Simulation summary

| Formula | Space group | System | Functional | Remark | Result | experimental value |
|---|---|---|---|---|---|---|
| Cd4LaZn | No. 51 | - | PBEsol | - | volume 22.3 Å³/atom | - |
| Ag4Cu | No. 15 | (110)-oriented surface, 8.7 Å thick | vdW-DF | doubtful | density of states within about 0.2 eV of the Fermi level 0.319 states/eV per atom | - |
| AlCl3 | - | Pb substituting for Al in a sheet, 1 in 8 | mBEEF | - | ionization potential 7.30 eV | - |
| ScAlGe | No. 63 | (010)-oriented surface, 19.6 Å thick | r2SCAN+rVV10 | doubtful: it includes the strain energy of another functional's geometry | surface energy 1.52 J/m2 | - |
| D022 TiAl3 | I4/mmm | Au substituting for Al (site 1 of 2), 1 in 27 | BEEF-vdW | - | density of states within about 0.4 eV of the Fermi level 0.539 states/eV per atom | - |
| ZrGa2 | No. 65 | (010)-oriented surface, 19.2 Å thick | PBEsol | - | surface energy 1.38 J/m2 | - |
| CaRuRhAs2 | No. 119 | - | PET-OMAD-S (machine-learned potential) | doubtful: it relaxed to a cell whose proportions differ from the given one's by over 8% | elastic constant C44 36.31 GPa; Poisson's ratio (Hill average) 0.288; longitudinal speed of sound in a polycrystal 4.712 km/s; transverse speed of sound in a polycrystal 2.573 km/s; elastic Debye temperature 328.0 K | - |
| Y2Hf2Ir3 | No. 166 | - | MACE-MPA-0 (machine-learned potential) | - | formation energy -0.84 eV/atom | - |
| zinc-blende GaSb | F-43m | - | ωB97X | - | calculated widest gap near the Fermi level 4.500 eV; calculated gap between filled and empty levels 4.500 eV | band gap = 0.68 eV (300 K) |
| Ca2Co4Ge3P | No. 99 | neutral Ge-on-P antisite (Ge_P), cell size N_atoms = 40 | PBEsol | - | density of states within about 0.4 eV of the Fermi level 0.593 states/eV per atom; net spin moment of the cell 0.000 μB; largest spin moment on one atom 0.000 μB | - |
| YSc3C2S2 | No. 156 | neutral C-on-S antisite (C_S) (next to 6 Sc), 32-site supercell, all Δμ = 0 relative to the elemental phases | r2SCAN | - | formation energy 6.46 eV | - |
| GeS | Amm2 | neutral Ge vacancy (4-fold site), 24-atom cell, Ge-rich | r2SCAN+rVV10 | - | formation energy 1.17 eV | - |
| C40 VSi2 | - | (11-20)-oriented surface, 7.6 Å thick | rMS-RPBEl | - | density of states within about 0.2 eV of the Fermi level 0.615 states/eV per atom | - |
| YGa2AlN4 | No. 25 | - | PET-MAD-S 1.6 (machine-learned potential) | - | bulk modulus 165 GPa | - |
| FeAl6Ge2 | No. 189 | (10-10)-oriented surface, 17.5 Å thick | r2SCAN+rVV10 | - | work function 4.03 eV | - |
| CaGa2Sn | No. 62 | (100)-oriented surface, 10.7 Å thick | HISS | - | calculated band gap 0.00 eV | - |